Simulation summary

bare amorphous Al2O3, etch step *OH + *OH → *O + H2O(g) (H2O forming from OH and a neighbouring OH; once the site has reacted with 2 HCl), at a site with one O that starts bonded to H at 0.97, Al at 1.85, Al at 1.88 and Al at 2.40 Å, whose 0.97 Å bond breaks, 1.11 nm² cell; r2SCAN+rVV10 (remark: not checked against measurements; one patch of a glass that a learned potential made; the initial surface may have a lower form); rxn energy (to sep. products) 2.10 eV; reaction energy, products adsorbed (before desorption) 1.24 eV